Calculated properties

In5SnBi4 (space group P4/mmm) by r2SCAN+rVV10 -> V/N 28.7 Å3/atom